Simulation summary

Task: estimate the r2SCAN+rVV10 result for HfSnS3 [Pnma, #62].
Answer: mean on site force constant (Hf) 177 N/m, mean on site force constant (Sn) 86 N/m and mean on site force constant (S) 125 N/m